Formula, Symmetry, Functional, Result
SnGe2Si5, Pm, GFN1-xTB (tight binding), shear modulus (VRH average) 36.00 GPa; Hill Young's modulus E_H 93.55 GPa; energy relative to the composition-weighted average of Sn3Si5 and Ge3Si5 in their Pm forms -58.52 meV/atom
HfTa2C3, Immm, PET-OMat-S (machine-learned potential), shear modulus (VRH average) 190.0 GPa; Hill Young's modulus E_H 466.7 GPa; ω_max(Γ) of the simulation cell 637.3 cm⁻¹; energy relative to the composition-weighted average of TaC and HfC in their Fm-3m forms -33.51 meV/atom; Poisson's ratio (Voigt–Reuss–Hill average) 0.228; longitudinal wave velocity of the polycrystalline aggregate 6.262 km/s
InGaAlN3, Cm, GGA-PBEsol, shear modulus (VRH average) 88.19 GPa; Hill Young's modulus E_H 226.2 GPa; Poisson's ratio (Voigt–Reuss–Hill average) 0.282; empirical Vickers hardness estimate 13.32 GPa; longitudinal wave velocity of the polycrystalline aggregate 7.124 km/s
Sn3Ge4Si2C, Cm, MACE-MPA-0 (machine-learned potential), shear modulus (VRH average) 27.37 GPa; Hill Young's modulus E_H 71.51 GPa; ω_max(Γ) of the simulation cell 440.8 cm⁻¹; energy relative to the composition-weighted average of Sn3Ge4Si3 and Sn3Ge4C3 in their Cm forms 19.70 meV/atom; Poisson's ratio (Voigt–Reuss–Hill average) 0.306; empirical Vickers hardness estimate 4.133 GPa
Zn4TiSiO8, F-43m, CHGNet 0.3.0 (machine-learned potential), shear modulus (VRH average) 40.24 GPa; Hill Young's modulus E_H 112.3 GPa; single-crystal elastic constant C11 207.6 GPa; single-crystal elastic constant C12 163.9 GPa; single-crystal elastic constant C44 60.54 GPa; ω_max(Γ) of the simulation cell 744.3 cm⁻¹
FeCo2Pd2, C2/m, PET-OMat-S (machine-learned potential), shear modulus (VRH average) 56.89 GPa; Hill Young's modulus E_H 152.9 GPa; Poisson's ratio (Voigt–Reuss–Hill average) 0.344; longitudinal wave velocity of the polycrystalline aggregate 4.933 km/s; transverse elastic wave velocity in the polycrystal 2.405 km/s; elastic Debye temperature θ_D 341.6 K
YSc3In4Al4N12, P3m1, SevenNet-0+D3(BJ) (machine-learned potential), shear modulus (VRH average) 77.74 GPa; Hill Young's modulus E_H 203.8 GPa; single-crystal elastic constant C11 279.8 GPa; single-crystal elastic constant C12 138.8 GPa; single-crystal elastic constant C13 107.2 GPa; single-crystal elastic constant C33 350.4 GPa
Hg7SeSTe5, Cm, Stillinger-Weber (force field), shear modulus (VRH average) 15.70 GPa; Hill Young's modulus E_H 42.31 GPa; ω_max(Γ) of the simulation cell 322.0 cm⁻¹; energy relative to the composition-weighted average of Hg7S2Te5 and Hg7Se2Te5 in their Cm forms 0.253 meV/atom; Poisson's ratio (Voigt–Reuss–Hill average) 0.348; longitudinal wave velocity of the polycrystalline aggregate 2.880 km/s
CsK3Pt2C4, P3m1, GGA-PBE, shear modulus (VRH average) 16.01 GPa; Hill Young's modulus E_H 41.98 GPa; ω_max(Γ) of the simulation cell 1828 cm⁻¹
SrCdF4, R-3m, PET-MAD-S 1.6 (machine-learned potential), shear modulus (VRH average) 30.85 GPa; Hill Young's modulus E_H 83.14 GPa; single-crystal elastic constant C11 126.1 GPa; single-crystal elastic constant C12 72.55 GPa; single-crystal elastic constant C13 71.71 GPa; single-crystal elastic constant C33 134.2 GPa
Cd2Zn8TeS5Se4, Pm, Stillinger-Weber (force field), shear modulus (VRH average) 33.81 GPa; Hill Young's modulus E_H 88.39 GPa; ω_max(Γ) of the simulation cell 445.9 cm⁻¹; energy relative to the composition-weighted average of CdZn4S3Se2 and CdZn4Te3Se2 in their Cm forms 1.636 meV/atom; Poisson's ratio (Voigt–Reuss–Hill average) 0.307; longitudinal wave velocity of the polycrystalline aggregate 4.973 km/s
In3GaN2As2, Pm, PET-OMat-S (machine-learned potential), shear modulus (VRH average) 31.78 GPa; Hill Young's modulus E_H 83.62 GPa; ω_max(Γ) of the simulation cell 486.1 cm⁻¹; energy relative to the composition-weighted average of In2NAs and Ga2NAs in their Pmc21 forms 48.87 meV/atom; Poisson's ratio (Voigt–Reuss–Hill average) 0.316; empirical Vickers hardness estimate 4.798 GPa